B2 PdCu in Pm-3m, Ru substituting for Cu, 1 in 16 by r²SCAN => length of lattice vector a 2.990 Å, average distance from the dopant site to its 8 nearest neighbors 2.624 Å, relative change in volume per atom 1.036 %
Ag3AuSn2S4Te2 in P1 by r²SCAN => calculated electronic band gap 1.00 eV